Calculated properties

Compound; Case; Functional; Remark; Ionisation potential from the bulk valence band maximum averaged over the two faces [eV]
free-standing (-101) slab of monoclinic (P21/c) Hf0.5Zr0.5O2 with 8 cation layers; Hf and Zr in alternate planes, with 1 HCl taken up on each face per 35 Å² cell; one-shot HSE06 on r²SCAN+rVV10 orbitals and geometries; "this method missed its lab check; sensitive to the arrangement of H; the k-mesh can miss a band edge"; 8.84